## SrNiIrCu (space group R3m, no. 160)
DFT-r2SCAN results
real permittivity ε′ at 633 nm: 5.6
imaginary relative permittivity (2nk) at 633 nm: 20

## Nb₄RhC₂ (space group Cmcm, no. 63)
DFT-r2SCAN results
real permittivity ε′ at 633 nm: -1.7
imaginary relative permittivity (2nk) at 633 nm: 23